According to ωB97M-V//ωB97X-D3(BJ), the gas-phase dissociative electron attachment e⁻ + AcOtBu → OtBu⁻ + CH3CO (parent molecule: tert-butyl acetate) (remark: not checked against measurements) has a thermochemical threshold energy at 0 K of 2.42 eV.
According to rev-vdW-DF2, the surface step H$_2$O* + F* → HF* + OH* on the (111) face of iridium (remark: not checked against measurements) has a reaction energy (each species adsorbed separately) of 0.31 eV.
According to r2SCAN+rVV10, the etch step (*O)2SiF2 + HF(g) → (*O)SiF3 + *OH (HF breaking the Si-O back bond; once the site has reacted with 1 HF) on amorphous SiO$_2$ with a surface OH concentration of 4.1 × 10¹⁴ cm⁻² (reactant-state bonds at one Si centre: r(Si–F) = 1.57/1.58 Å, r(Si–O) = 1.59/1.61 Å, cell area = 1.45 nm²) (remark: one patch of a glass that a learned potential made; one site of one small amorphous model; the surface is metastable, as it has a lower form) has a Bader charge of the reacting Si atom at the transition state of 3.38 e, a Bader charge of the reacting O atom at the transition state of -1.59 e, a Bader charge of the reacting F atom at the transition state of -0.79 e and a Bader charge of the reacting H atom at the transition state of 0.69 e.
According to LAK on r2SCAN geometries, an In atom (bonded to 6 O; 3.77 Å from the defect) at an O vacancy (charge +2; the missing O was bonded to 4 In; nearest metals In at 2.2 Å, In at 2.5 Å, In at 2.9 Å, In at 3.0 Å and In at 3.6 Å) in amorphous form of In$_2$O$_3$ (remark: such values missed their lab check, which had only other elements; a learned potential made the glass) has a quadrupole coupling C_Q of ¹¹⁵In of 142 MHz.
According to HSE06 on r2SCAN geometries, an In atom (bonded to 7 O; 3.67 Å from the defect) at an O vacancy holding one H (charge -1; as H on metal; the missing O was bonded to 1 In, 1 Ga and 1 Zn; nearest metals Zn at 1.6 Å, In at 2.0 Å, Ga at 2.5 Å, Zn at 3.1 Å and Zn at 3.5 Å) in amorphous InGaZnO4 (cooled at 270 K/ps) (remark: such values missed their lab check, which had only other elements; a learned potential made the glass; it may ionize in a larger cell; metals trap two of the electrons, and in HSE06 such forms are almost never as stable as charge +1; includes a lasting rearrangement of the glass; the sign means little, as η is near 1) has a quadrupole coupling C_Q of ¹¹⁵In of 111 MHz.
At the r²SCAN level, a free-standing 0.72 nm thick (100) film of NiAl (space group Pm-3m) (5 atomic layers, both faces Al-terminated, with 6.1 H atoms/nm² adsorbed in an ordered layer on the top face, 300 K, current along [010]) (remark: not checked against measurements; for the clean film: a slightly lower magnetic state may exist) shows a ratio to the clean film's ballistic conductance (along the same crystal direction) of 0.631.
At the r²SCAN level, tin incorporated on the aluminum sublattice in rhombohedral LaAlO$_3$ shows a distance from the Sn atom to its nearest neighbour, O (charge +1) of 2.00 Å and a displacement of the Sn atom from the lattice site (charge +1) of 0.00 Å.
At the ωB97X-D3(BJ) level, the gas-phase oxidative addition Ru(C2H5)Cp(CO) + SiH2Cl2 → Ru(SiH2Cl)(C2H5)CpCl(CO) (remark: the bond is only partly broken in the product) shows a reaction entropy at 298 K and 1 bar of -184.7 J/(mol K) and a zero-point contribution to the reaction enthalpy of 11.8 kJ/mol.
According to r2SCAN+rVV10, the band of the scissor of PH2 bonded to Si (one mode per cell) at the reacting site after the step PH3(g) → PH2* + H* (at the two atoms of one dimer (bare Si and bare C)) on bare Si(001)-2×1 (lateral cell size 2.4 nm²) (remark: the product may have lower forms) has a harmonic wavenumber of 1073 cm-1 and a harmonic wavenumber with D in place of H of 772 cm-1.
According to ωB97M-V//ωB97X-D3(BJ), the gas-phase dissociative electron attachment e⁻ + SiMe3(dmae) → SiMe3⁻ + dmae (dmae: 2-dimethylaminoethoxo) (remark: not checked against measurements) has a thermochemical threshold energy at 0 K of 4.18 eV.
At the r2SCAN+rVV10 level, isolated K atom on substrate-free 1T-HfS$_2$ single layer with a cross-layer S vacancy pair on nearest-neighbour top and bottom sites (remark: this method missed its lab check) shows a binding energy (at its deepest site, against the free atom, positive if bound) of 2.58 eV, an energy relative to the free atom (at the transition state for passing through) of 0.40 eV, an energy relative to bulk K (at its deepest site) of -1.66 eV, an energy relative to bulk K (at the transition state for passing through) of 1.32 eV, an energy relative to an adatom on the pristine sheet (at its deepest site) of 0.22 eV and an energy relative to an adatom on the pristine sheet (at the transition state for passing through) of 3.20 eV.
At the r²SCAN level, La on Ru's site in a stack of amorphous SiO2 between Ru(0001) electrodes with 1.1 more O per nm² (1.2 Å from the electrode's outer plane at interface 1, at a site bonded to 1 O + 9 Ru, 10.5×10¹³ per cm²) (remark: one site in one model; the defect moves or rebonds away from this site; not checked against measurements) shows a formation energy at the electrode's Fermi level (against double hcp La and hcp Ru) of -2.69 eV.